Simulation summary

## InScN2 (C2/m), (001) in-plane biaxial strain of -2.25%
PET-MAD-S 1.6 (machine-learned potential) results
energy difference ΔE with respect to the unstrained lattice: 15.20 meV per atom
mean in-plane stress (negative in compression): -9.481 GPa

## Ba2ScNbO6 (P4/mmm), +1% uniaxial strain along [110]
DFT (PBE) results
energy difference ΔE with respect to the unstrained lattice: 0.982 meV per atom
axial stress under uniaxial loading (tensile positive): 2.334 GPa

## Ga5Al2P2As5 (R3m), +1.5% uniaxial strain along [1-100]
GFN1-xTB (tight binding) results
energy difference ΔE with respect to the unstrained lattice: 1.358 meV per atom
axial stress under uniaxial loading (tensile positive): 1.277 GPa

## NbP (niobium phosphide) (I41md), (001) in-plane biaxial strain of -2%
DFT (PBE) results
energy difference ΔE with respect to the unstrained lattice: 15.35 meV per atom
mean in-plane stress (negative in compression): -7.377 GPa